Simulation summary

At the hybrid DFT (HSE06) level, BeI3Rb [C2/m, #12] shows a theoretical widest band gap in the vicinity of the Fermi level of 4.953 eV and a theoretical HOMO-LUMO energy gap ΔEHL of 4.953 eV.

At the optPBE-vdW level, the (110) surface of Zr4Zn3Al [P4/mmm] (8.6 Å film) shows an electronic density of states near the Fermi level (within about 0.2 eV) of 0.971 states/eV per atom.

At the HISS level, Hf substituting for Nb in NbCo4Ni [F-43m] (1 in 4) shows an electronic density of states near the Fermi level (within about 0.4 eV) of 0.309 states/eV per atom, a spin polarization near the Fermi level of 4.40 % and a max. atomic spin moment ms of 1.891 μ_B.

According to DFT (LDA), Ca3O8V2 [C2/m, #12] (remark: doubtful: it includes the strain energy of another functional's geometry) has a formation energy per atom of -3.1 eV atom⁻¹. When Ca3O8V2 (R3c) is measured, the formation enthalpy is -3782.5 kJ/mol (298 K).

According to hybrid DFT (HSE06), the (010) surface plane of Ca3Ga2Ge4 [C2/m, #12] (film 8.2 angstroms in thickness) has a theoretical VBM–CBM gap of 0.0 eV.

According to hybrid DFT (HSE06), the (100) surface plane of GeSc2Te4 [I-4m2, #119] (film 14.6 angstroms in thickness) has a γ_surf of 0.2 J m-2.

According to hybrid DFT (HSE06), the (010) surface plane of CuNi2 [C2/c, #15] (film 8.6 angstroms in thickness) (remark: doubtful: it includes the strain energy of another functional's geometry) has a γ_surf of 1.4 J m-2.

At the DFT (PBEsol) level, a neutral Cr-on-Mo antisite (next to 2 Cr, 8 Ir and 2 Mo) in Mo2CrIr5 [Amm2] (32-atom cell) shows an electronic density of states near the Fermi level (within about 0.4 eV) of 0.709 states/eV per atom.

At the DFT (r2SCAN) level, the (100) surface plane of O3TiW [C2/m, #12] (film 5.2 angstroms in thickness) shows a work function Φ of 4.6 eV.

According to DFT (PBEsol), Fe_Mo in ordered W0.5Mo0.5RhCo2 [Amm2, #38] (1 in every 4 substituted) has a unit cell dimension a of 4.135 angstrom, a length of lattice vector b of 5.201 angstrom, a cell length c of 8.988 angstrom, an average of the 12 shortest interatomic distances from the doping site of 2.570 angstrom and a relative change in mean atomic volume of -0.517 %.

At the MACE-MPA-0 (machine-learned potential) level, Ca3LaMg4 [P4/mmm, #123] (remark: without LO-TO splitting) shows a highest optical phonon frequency at Γ of 196 cm-1.

At the optB88-vdW level, Ta_Nb in N2NbY [P63/mmc, #194] (1 in every 8 substituted) (remark: doubtful: it includes the strain energy of another functional's geometry) shows a substitutional energy of 0.0 eV.

At the MACE-MPA-0 (machine-learned potential) level, Ge_P (site 4 of 4) in GaIn2P3 [Pmm2, #25] (1 in every 12 substituted) shows a substitutional energy of 0.9 eV.

At the HISS level, CaSb [P63/mmc] shows a theoretical VBM–CBM gap of 0.0 eV.

According to hybrid DFT (HSE06), a neutral S vacancy (next to 3 Cu and 1 In) in CuInS2 [R3m] (28-atom cell) has a theoretical widest band gap in the vicinity of the Fermi level of 1.109 eV and a theoretical HOMO-LUMO energy gap ΔEHL of 1.109 eV. In the lab, undoped CuInS2 (phase not stated) shows a band gap of 1.45 eV (photocathode material).

At the OFR2 level, S3Ti2 [R-3, #148] shows an electronic density of states near the Fermi level (within about 0.4 eV) of 0.636 states/eV per atom.

According to DFT (r2SCAN), Ge3SSeTe [P1] has a unit cell dimension a of 3.964 angstrom, a length of lattice vector b of 8.538 angstrom and a cell length c of 9.452 angstrom.

At the rMS-RPBEl level, a neutral Mo-on-Ta antisite (site 3 of 3) in Ta5Mo3 [P4/mmm] (32-atom cell, Mo-rich) (remark: doubtful: it includes the strain energy of another functional's geometry) shows a ΔEf of -0.3 eV.

At the hybrid DFT (HSE06) level, the (110) surface plane of Au2NbZn3 [P4/mmm, #123] (film 8.1 angstroms in thickness) (remark: doubtful: it includes the strain energy of another functional's geometry) shows a γ_surf of 1.3 J m-2.

According to DFT (PBEsol), the (10-10) surface plane of GeHf6Sn2 [P-62m, #189] (film 13.1 angstroms in thickness) has a work function Φ of 4.1 eV.

According to hybrid DFT (HSE06), the (010) surface of ZrNbNiP [P21/m] (5.3 Å film) (remark: doubtful: it includes the strain energy of another functional's geometry) has a γ_surf of 2.4 J m-2.

At the DFT (PBEsol) level, FeGa3Sc3Sn2 [P-62m, #189] shows a bulk modulus B of 86 GPa.

At the DFT (r2SCAN) level, Sb_P (next to 2 Sc and 4 Zr) in P2ScZr [P4/mmm, #123] (1 in every 16 substituted) shows a unit cell dimension a of 3.780 angstrom, a cell length c of 5.320 angstrom, an average of the 6 shortest interatomic distances from the doping site of 2.816 angstrom and a relative change in mean atomic volume of 2.228 %.

According to DFT (PBEsol), the (110) surface plane of MgNi4Sc5 [P4/mmm, #123] (film 4.5 angstroms in thickness) has a γ_surf of 1.3 J m-2.